Mg3Zn5Se4Te4 [Pm], neutral Te vacancy (site 2 of 4), 32-atom cell by GW (G0W0 from PBEsol) → computed widest gap near the Fermi level 1.985 eV, computed gap between filled and empty levels 1.985 eV